Computed values

crystal	symmetry	case	lab value	method	remark	surface energy [J/m²]
(100) LaSi2NbO8 surface	I-4m2, no. 119	film thickness 10.4 Å	-	SevenNet-0 (machine-learned potential)	-	0.35
(100) Hf3Si2 surface	P4/mbm, no. 127	film thickness 3.5 Å	-	PBEsol	-	2.63
(100) InAlO3 surface	C2/m, no. 12	film thickness 12.6 Å	-	PBEsol	-	0.49
(110) NbMo surface	I41/amd, no. 141	film thickness 6.7 Å	-	LDA	-	3.01
(001) Au2AgSn surface	Cmcm, no. 63	film thickness 4.9 Å	-	PET-OMAD-S (machine-learned potential)	-	0.60
(11-20) ordered GaAs0.5Sb0.5 surface	P3m1, no. 156	film thickness 6.2 Å	-	PET-OMAD-S (machine-learned potential)	-	0.49
(110) B1 PbTe surface	-	film thickness 9.3 Å	-	PBE	-	0.22
(11-20) ordered Hg0.5Zn0.5S surface	R3m, no. 160	film thickness 7.9 Å	-	PBE	-	0.31
(110) MoGeSi surface	I4mm, no. 107	film thickness 11.5 Å	-	PBE+D2	doubtful: it includes the strain energy of another functional's geometry	2.53
Li2CuO2	Immm	(010) surface, 3.7 Å film	-	PBE	doubtful: it includes the strain energy of another functional's geometry	0.61
anatase HfO2	I41/amd	(001) surface, 5.2 Å film	-	PBEsol	-	1.36
(100) FeTeSe surface	Pmn21, no. 31	film thickness 9.3 Å	-	PBEsol	doubtful	1.22
(110) zinc blende CdTe surface	-	film thickness 13.8 Å	-	PBE+D3	doubtful: it includes the strain energy of another functional's geometry	0.36
(11-20) Ga2AuBi3 surface	P6/mmm, no. 191	film thickness 8.2 Å	-	PBE+D3(BJ)	doubtful: it includes the strain energy of another functional's geometry	0.58
(010) anticotunnite Na2S surface	-	film thickness 8.6 Å	-	PBEsol	doubtful: it includes the strain energy of another functional's geometry	0.42
(110) AuLiGa surface	F-43m, no. 216	film thickness 14.9 Å	-	PBEsol	-	0.70
(11-20) WN2 surface	P-6m2, no. 187	film thickness 5.8 Å	-	SevenNet-l3i5+D3(BJ) (machine-learned potential)	-	2.88
(001) Ni3Sn2Bi2 surface	C2/m, no. 12	film thickness 5.2 Å	-	PBEsol	-	0.38
MgS2	R-3m	(11-20) surface, 9.8 Å film	-	r2SCAN	doubtful: it includes the strain energy of another functional's geometry	0.68
MgAl	R-3m	(10-10) surface, 6.2 Å film	-	MS2	doubtful: it includes the strain energy of another functional's geometry	0.81
(110) zinc blende GaAs surface	-	film thickness 18.1 Å	surface energy = 0.86 J/m² (zinc-blende, (110) face)	r2SCAN	doubtful: it includes the strain energy of another functional's geometry	0.72
chalcopyrite MgSiP2	I-42d	(110) surface, 8.1 Å film	-	MACE-MPA-0 (machine-learned potential)	-	0.85
(110) MnFe2Ni surface	P4/mmm, no. 123	film thickness 3.4 Å	-	PET-OMat-S (machine-learned potential)	-	2.47
Ga2AlN3	Imm2	(010) surface, 4.8 Å film	-	MACE-MPA-0 (machine-learned potential)	-	1.66